formula  symmetry  theory  remark  result
MoN4Zr3  P-6m2, #187  PBEsol  without LO-TO splitting  highest Γ-point phonon frequency 616 cm⁻¹
ReW  Pm-3m, #221  revPBE  -  density of states within about 0.2 eV of the Fermi energy 0.894 states/eV per atom